Computed values

According to DFT-PBEsol, Na2AgAsS4 (Pmn2_1) has an average volume per atom of 24 A^3/atom. According to r2SCAN+D3(BJ)-ATM, a (10-10) slab of ScAuIn (P6_3/mmc) (12.4 Å film) (remark: doubtful: it includes the strain energy of another functional's geometry) has a surface energy γ of 1.5 J m⁻². According to DFT-PBEsol, a neutral Vac_V center (site 2 of 2) in V3GaN (Cmcm) (30-atom cell) has a DOS within ~0.4 eV of E_F of 0.746 states/eV per atom. At the PET-OMat-S (machine-learned potential) level, Ta3Si5Ge (C2) shows a speed of sound (shear waves, polycrystal) of 3.648 km s⁻¹ and a Θ_D (elastic) of 487.0 K. According to DFT-PBEsol, HfZrTiPtAu2Al3 (Pm) has a calculated band gap E_g of 0.0 eV. According to LDA+SOC, Hg3S2F2 (I2_13) has a calculated largest eigenvalue gap in the neighborhood of the Fermi level of 1.834 eV and a calculated highest occupied to lowest unoccupied eigenvalue gap of 1.834 eV. At the DFT-r2SCAN level, a film, in (110) orientation, of Y3Zn2Ga (about 8 Å thick, with Al for the outermost Ga) shows a DOS within ~0.2 eV of E_F of 0.721 states/eV per atom. According to r2SCAN-L, Ta3Nb2Au (P4/mmm) has a DOS within ~0.2 eV of E_F of 0.944 states/eV per atom. At the optPBE-vdW level, a Ta_Sc center in Sc2Rh5B2Ge (P4/mbm) (1 in 8) shows a DOS within ~0.4 eV of E_F of 0.326 states/eV per atom. At the rev-vdW-DF2 level, Hf2PSe2 (C2/m) shows an average volume per atom of 22 A^3/atom. According to DFT-r2SCAN, a Nb_Ti center (site 1 of 2) in Ti2VMoC4 (R3m) (1 in 8) (remark: doubtful: the cells may differ in a second way, such as a distortion that only some of them made, so their differences needn't come from the stated change) has a substitution energy E_sub of 0.5 eV. According to DFT-PBEsol, Sr4Pd2LiCuAs4 (Imm2) has a DOS within ~0.4 eV of E_F of 0.398 states/eV per atom and an energy of mixing ΔE_mix (reference states: Sr2PdCuAs2 and Sr2PdLiAs2, both in space group P-6m2) of 2.407 meV/atom.